First-principles data

Cr<sub>4</sub>ZnGaC<sub>2</sub> (chromium zinc gallium carbide) (P-6m2) / r²SCAN+rVV10 / ρ 6.80 g/cm3 / energy relative to competing phases 43 meV per atom / cohesive energy E<sub>c</sub> 4.44 eV per atom / total density of states (TDOS) at E<sub>F</sub> 0.51 per eV per atom
Ca<sub>5</sub>SiO<sub>4</sub>(PO<sub>4</sub>)<sub>2</sub> (P2<sub>1</sub>2<sub>1</sub>2<sub>1</sub>) / r²SCAN / ρ 3.07 g/cm3 / energy relative to competing phases -14 meV per atom / cohesive energy E<sub>c</sub> 6.02 eV per atom; vs observed: Ca5SiO4(PO4)2 (silicocarnotite, Pnma): density 3.084 g/cm³
Cu-Au-Zn compound CuAu<sub>6</sub>Zn<sub>2</sub> (P4<sub>2</sub>/mnm) / r²SCAN / ρ 15.85 g/cm3 / energy relative to competing phases 2 meV per atom / cohesive energy E<sub>c</sub> 3.18 eV per atom / total density of states (TDOS) at E<sub>F</sub> 0.27 per eV per atom
ruthenium monoboride (P-6m2) / PBEsol / ρ 9.37 g/cm3 / energy relative to competing phases -54 meV per atom / total density of states (TDOS) at E<sub>F</sub> 0.26 per eV per atom
Rb<sub>6</sub>HgSe<sub>4</sub> (rubidium mercury selenide) (P6<sub>3</sub>mc) / r²SCAN+rVV10 / ρ 4.23 g/cm3 / energy relative to competing phases -34 meV per atom / cohesive energy E<sub>c</sub> 2.68 eV per atom; vs observed: density 4.192 g/cm³ (hexagonal, X-ray density, X-ray diffraction)
Ag16Zn8Sn7VTe8S24 (Cm) / r²SCAN+rVV10 / ρ 5.28 g/cm3 / energy relative to competing phases 98 meV per atom / cohesive energy E<sub>c</sub> 3.33 eV per atom / total density of states (TDOS) at E<sub>F</sub> 0.00 per eV per atom
Hf3Ru3GeSb2 (P-62m) / r²SCAN / ρ 12.00 g/cm3 / energy relative to competing phases 141 meV per atom / cohesive energy E<sub>c</sub> 5.79 eV per atom / total density of states (TDOS) at E<sub>F</sub> 0.50 per eV per atom
Ti<sub>5</sub>Sn<sub>2</sub>C<sub>3</sub> (titanium tin carbide) (R-3m), NM calculation / r²SCAN / ρ 6.12 g/cm3 / cohesive energy E<sub>c</sub> 6.12 eV per atom / total density of states (TDOS) at E<sub>F</sub> 0.336 per eV per atom
Zn<sub>3</sub>Ni<sub>3</sub>(AsO<sub>4</sub>)<sub>4</sub> (P2<sub>1</sub>/c) / r²SCAN+U / ρ 4.95 g/cm3 / energy relative to competing phases 49 meV per atom
Cs<sub>2</sub>(OH)Cl (P2<sub>1</sub>/m) / r²SCAN+rVV10 / ρ 3.87 g/cm3 / energy relative to competing phases 22 meV per atom / cohesive energy E<sub>c</sub> 3.40 eV per atom
Pa<sub>15</sub>HfN<sub>16</sub> (protactinium hafnium nitride) (Im-3m) / r²SCAN / ρ 13.49 g/cm3 / energy relative to competing phases 13 meV per atom / cohesive energy E<sub>c</sub> 7.32 eV per atom / total density of states (TDOS) at E<sub>F</sub> 0.54 per eV per atom
DyFeB (dysprosium iron boride) (P4/nmm) / r²SCAN+rVV10 / ρ 8.18 g/cm3 / energy relative to competing phases 27 meV per atom / total density of states (TDOS) at E<sub>F</sub> 0.56 per eV per atom